Calculated properties

crystal & symmetry & case & theory & vacuum work function [eV] \\
\hline
MgCo4Sn6 & I-42m & (001) surface, 14.0 Å film & N12 & 4.26 \\
(101) MoSi2-type Ti2Pd surface & I4/mmm & 11.8 Å slab & HSE & 3.18 \\
Ti2GaGe3 (titanium gallium germanide) & - & (010)-oriented film, ca. 11 Å thick, in the ordered crystal's own setting, outermost Ti sites occupied by Nb & r²SCAN & 4.59 \\
Sc2Ni6Si & P-3m1 & (0001) surface, 15.9 Å film & HSE & 4.42 \\